Compound & Symmetry & System & Method & Remark & Result \\
\hline
Sr2IrNi2 & Immm & - & LDA & - & near-Fermi-level density of states (DOS, window half-width ≈ 0.2 eV) 0.689 states/eV per atom \\
Nb3CN2 & Amm2 & - & r²SCAN & - & near-Fermi-level density of states (DOS, window half-width ≈ 0.2 eV) 0.234 states/eV per atom; direction-averaged ω_p 3.494 eV; ρ_0λ averaged over transport directions 20.86 10⁻¹⁶ Ω m² \\
V5Pt & Cmmm & - & vdW-DF3-opt1 & - & near-Fermi-level density of states (DOS, window half-width ≈ 0.2 eV) 0.854 states/eV per atom \\
Mg2AlSn & I4/mmm & - & optB86b-vdW & - & near-Fermi-level density of states (DOS, window half-width ≈ 0.2 eV) 0.425 states/eV per atom; average v_F 11.97 10⁵ m/s; direction-averaged ω_p 9.065 eV; Drude plasma frequency for light polarized in the basal plane 9.577 eV; intraband plasma frequency ω_p (E ∥ c) 7.943 eV; ρ_0λ averaged over transport directions 7.917 10⁻¹⁶ Ω m² \\
γ-titanium aluminide & P4/mmm & sheared by +3.6% between the [001] and [110] axes & SCAN & - & near-Fermi-level density of states (DOS, window half-width ≈ 0.2 eV) 0.782 states/eV per atom; average v_F 4.090 10⁵ m/s; E(ε) − E(0) 8.406 meV atom⁻¹; stress in shear 4.597 GPa \\
Cu3Ti-type Cu3Sn & - & - & vdW-DF2 & doubtful: it relaxed to a cell whose proportions differ from the given one's by over 8% & near-Fermi-level density of states (DOS, window half-width ≈ 0.2 eV) 0.315 states/eV per atom \\
V2MoFe & Fm-3m & - & WC & - & near-Fermi-level density of states (DOS, window half-width ≈ 0.2 eV) 0.567 states/eV per atom \\
YPdAs & P6_3mc & - & HSE06 & - & near-Fermi-level density of states (DOS, window half-width ≈ 0.2 eV) 0.204 states/eV per atom \\
AgIn2Sb & Cm & - & HISS & - & near-Fermi-level density of states (DOS, window half-width ≈ 0.2 eV) 0.359 states/eV per atom \\
Ru2ZrN & Cmmm & - & r²SCAN & - & near-Fermi-level density of states (DOS, window half-width ≈ 0.2 eV) 0.632 states/eV per atom \\
AgCu2SbTe4 & I-42m & - & SCAN+rVV10 & - & near-Fermi-level density of states (DOS, window half-width ≈ 0.2 eV) 0.191 states/eV per atom \\
TaTiC2 & Pmmn & - & rSCAN & - & near-Fermi-level density of states (DOS, window half-width ≈ 0.2 eV) 0.274 states/eV per atom \\